alpha-Al2O3, calcium at the aluminum position, charge +2, spin 3/2, about C3 symmetry, nucleus: O with 3 Al at 1.87 to 1.95 Å, 1 O at 2.14 Å and 1 Ca at 2.16 Å, 2.14 Å from the atom with the most spin, mean of 3 alike by r²SCAN on HSE06 geometries (remark: the ground state is unsure; in a test radical the isotropic part was over 25% off the all-electron value) => a_iso(¹⁷O) -26.2 MHz, uniaxial hyperfine constant b of the oxygen-17 nucleus (A∥ = a + 2b) -23.0 MHz
monoclinic HfO2, indium-nitrogen pair (In_Hf–N_O), charge +3, spin 1/2, on the O site with 3 Hf at a mean 2.08 Å, about C1 symmetry, nucleus: O with 1 N at 1.34 Å, 2 Hf at 2.23 to 2.50 Å and 1 In at 2.25 Å, 1.34 Å from the atom with the most spin by HSE06 hybrid DFT => a_iso(¹⁷O) -20.5 MHz, uniaxial hyperfine constant b of the oxygen-17 nucleus (A∥ = a + 2b) -31.7 MHz, eQV_zz/h at the ¹⁷O nucleus -11.4 MHz, asymmetry parameter η 0.22, net spin within the atom's Voronoi cell 0.168 electrons, integrated s spin density inside the atomic PAW sphere 0.003 electrons
monoclinic ZrO2, bismuth at the zirconium position, charge 0, spin 1/2, about C1 symmetry, nucleus: O with 3 Zr at 2.16 to 2.27 Å and 1 Bi at 2.28 Å, 2.28 Å from the atom with the most spin by HSE06 hybrid DFT (remark: this charge is never the stable one) => a_iso(¹⁷O) -26.8 MHz, uniaxial hyperfine constant b of the oxygen-17 nucleus (A∥ = a + 2b) -16.2 MHz, eQV_zz/h at the ¹⁷O nucleus -2.09 MHz, asymmetry parameter η 0.24, net spin within the atom's Voronoi cell 0.099 electrons, integrated s spin density inside the atomic PAW sphere 0.004 electrons
ordered Hf0.5Zr0.5O2 (Pc, monoclinic), silicon-vacancy pair (Si_Hf–V_O), polar orthorhombic phase, Hf and Zr in alternate (001) planes, charge -1, spin 1/2, on the O site with 2 Hf and 1 Zr at a mean 2.11 Å, about C1 symmetry, nucleus: O with 1 Hf at 2.02 Å and 2 Zr at 2.03 to 2.10 Å, 3.1 Å from the atom with the most spin by HSE06 hybrid DFT => a_iso(¹⁷O) -11.8 MHz, uniaxial hyperfine constant b of the oxygen-17 nucleus (A∥ = a + 2b) -1.27 MHz, eQV_zz/h at the ¹⁷O nucleus -0.91 MHz, asymmetry parameter η 0.70, net spin within the atom's Voronoi cell 0.022 electrons, integrated s spin density inside the atomic PAW sphere 0.001 electrons